{"compound": "Pb2MgSnSe4", "space_group": "P2/m", "method": "SG4", "remark": "without LO-TO splitting", "highest phonon wavenumber at q = 0 (without LO–TO splitting) [cm-1]": 187}